When rhombohedral BaSrBiSbO₆ (space group R3, #146) is calculated with r²SCAN+rVV10, the density is 7.13 g/cm³, the energy above competing phases is 17 meV/atom and the cohesive energy is 4.93 eV/atom.

When hexagonal ZrTi₃(21-32) surface (space group P6₃/mmc, #194) is calculated with r2SCAN meta-GGA (remark: perhaps lowered by a distortion), the surface energy is 2.1 J/m2.

We ran r2SCAN meta-GGA on tetragonal SrMg₉Pt₂ (space group I4₁/amd, #141) and found that its surface energy of the lowest termination of the easiest face is 0.67 J/m².

When orthorhombic ZnSiN₂ is calculated with r2SCAN meta-GGA, the density is 4.91 g/cm³, the energy above competing phases is -207 meV/atom and the cohesive energy is 4.88 eV/atom.

We ran r2SCAN meta-GGA on orthorhombic HfZrP(101) surface (space group Pnma, #62) and found that its adsorption energy of whole H2 in r2SCAN is -0.41 eV.

We ran r2SCAN meta-GGA on a neutral Sr vacancy in BaSr2Ag (space group Pnma) (Sr-rich) and found that its formation energy is 1.1 eV.

We ran derived from HSE06, and from the study of doping limits (r²SCAN, against HSE06's band edges) on monoclinic AgAlSeS (space group Cc, #9) and found that its span between the two doping limits is 1.67 eV.

When orthorhombic Lu₂Ni₂GaGe₃ (space group Amm2, #38) is calculated with r²SCAN, harmonic, the lowest optical phonon at Γ (negative if imaginary) by r2SCAN is 36 cm⁻¹, the highest phonon at Γ without the LO shift by r2SCAN is 315 cm⁻¹, the lowest phonon among the waves that double the cell (negative if imaginary) by r2SCAN is 4 cm⁻¹, the most imaginary phonon (negative, or 0 if there is none) by r2SCAN is 0 cm⁻¹, the top of the phonon spectrum by r2SCAN is 315 cm⁻¹ and the mean phonon frequency by r2SCAN is 155 cm⁻¹.

When monoclinic InCl₃ (space group C2/m, #12) is calculated with HSE06+D3, the bulk modulus in HSE06 is 17 GPa, the shear modulus in HSE06 is 9 GPa and the Young's modulus in HSE06 is 23 GPa.

We ran HSE06 hybrid DFT on monoclinic Sr₄TmO(BO₃)₃ (space group Cm, #8) (remark: 4f levels left out) and found that its computed band gap is 5.9 eV.

When Mg8In7SbSe16S4 (space group P3m1) is calculated with HSE06+D3, the magnetic moment is 0.0 μB/atom.

When cubic Y₆Zn₂₃ (space group Fm-3m, #225) is calculated with r2SCAN meta-GGA, the volume is 17 Å³/atom.